Calculated properties

crystal, space group, case, method, remark, average DOS within approximately ±0.4 eV of the Fermi level [states/eV per atom]
WAl₄, Cm, "Pb dopant on an Al site (Pb_Al) (site 4 of 7), sublattice concentration 1/24", WC, -, 0.266
KBaTa2O6, I4/mmm, "N substituting for O, 1 in 18", r2SCAN, -, 0.150
Zr₄GaC₂P, P6̄m2, "Sn dopant on a Ga site (Sn_Ga), sublattice concentration 1/4", LDA, -, 0.395
BaMg₂PtSi, I4mm, "neutral Mg vacancy (V_Mg), supercell size: 25 atoms", PBEsol, "doubtful: the average over energy may be far from the value at the Fermi level itself, and can even change the other way", 0.534